Formula; Case; Theory; Remark; Result
Ti3AlC(001)/a-HfO2/Ti3AlC(001) stack; "interstitial N (0.3 Å outside the electrode's outer plane; nearest its centre are N at 0.0 Å, Ti at 2.0 Å and Ti at 2.1 Å) in a stack"; PBEsol on r2SCAN geometries; "atoms' shifts narrowly missed their lab check; one small model of the interface; the stack's own moments are left out"; "Ti 2p ΔBE due to the defect (initial state, single atom, r = 2.0 Å from the defect centre) 0.10 eV; Ti 2p ΔBE due to the defect (initial state, single atom, r = 2.1 Å from the defect centre) 0.00 eV; initial-state Al 2p BE shift due to the defect for the atom with the lower of 2 distinct values 2.1 Å from its center 0.24 eV; initial-state Al 2p core-electron binding energy shift (ΔCEBE) induced by the defect on one atom lying 2.1 Å from its centre, the higher in value of 2 classes at that radius 0.30 eV; Ti 2p ΔBE due to the defect (initial state, single atom, r = 2.3 Å from the defect centre) 0.02 eV; Hf 4f ΔBE due to the defect (initial state, single atom, r = 2.3 Å from the defect centre) 0.10 eV"
monoclinic HfO2(010) between TiN(001) electrodes with 7.5 more O per nm²; "interstitial O (2.4 Å into the electrode from the electrode's outer plane; nearest its centre are O at 0.0 Å, Ti at 2.1 Å and Ti at 2.2 Å) in a stack"; PBEsol on r2SCAN geometries; "atoms' shifts narrowly missed their lab check; one small model of the interface; includes a wider rearrangement of the stack"; "Ti 2p ΔBE due to the defect (initial state, single atom, r = 2.1 Å from the defect centre) 0.18 eV; initial-state Ti 2p BE shift due to the defect for the atom with the lower of 2 distinct values 2.2 Å from its center -0.08 eV; mean initial-state Ti 2p core-level shift (CLS) in binding energy due to the defect for 3 atoms at 2.2 Å from its centre (higher in value of 2 inequivalent sets there) 0.12 eV; N 1s ΔBE due to the defect (initial state, single atom, r = 2.8 Å from the defect centre) -0.18 eV; Ti 2p ΔBE due to the defect (initial state, single atom, r = 2.8 Å from the defect centre) -0.39 eV; initial-state N 1s BE shift due to the defect for the atom with the lower of 2 distinct values 2.9 Å from its center -0.12 eV"
amorphous SiO2 between TiN(001) electrodes with 1.7 more O per nm²; "F on O's site (2.0 Å into the amorphous SiO2 from the electrode's outer plane; nearest its centre are F at 0.0 Å, Si at 1.6 Å and Ti at 2.2 Å) in a stack"; PBEsol on r2SCAN geometries; "atoms' shifts narrowly missed their lab check; one small model of the interface"; "Ti 2p ΔBE due to the defect (initial state, single atom, r = 3.2 Å from the defect centre) -0.77 eV; O 1s ΔBE due to the defect (initial state, single atom, r = 3.3 Å from the defect centre) -0.42 eV; N 1s ΔBE due to the defect (initial state, single atom, r = 3.3 Å from the defect centre) 0.16 eV; Si 2p ΔBE due to the defect (initial state, single atom, r = 3.4 Å from the defect centre) -0.10 eV"